Computed values

r2SCAN+rVV10 predicts that a C atom (in C4H12NSi; bonded to 2 H, N and C; one of 2 alike) of the adsorbed product of the step SiH2(NEt2)2 → SiH2(NEt2)* + NEt2* on clean m-HfO₂(1̄11) (surface coverage 0.76 nm⁻²) (remark: the product may have lower forms) has a d(C–H) of 1.09 Å, a d(C–N) of 1.49 Å, a C-C bond distance of 1.52 Å and a z − z(top heavy atom of the adsorbate-free surface) of 2.2 Å.

r2SCAN+rVV10 predicts that a C atom (bonded to H and 2 C; C-C 1.36 to 1.48 Å; one of 4 alike) of adsorbed MgCp2 (with a ligand detached from its metal) on bare (0001) β-Si₃N₄ (surface coverage 0.67 nm⁻²) (remark: the surface is metastable, as it has a lower form; partly dissociated, with a bond stretched by over 18%; at best metastable, as a reacted form is lower) has a d(C–H) of 1.08 Å and a z − z(top heavy atom of the adsorbate-free surface) of 2.4 Å.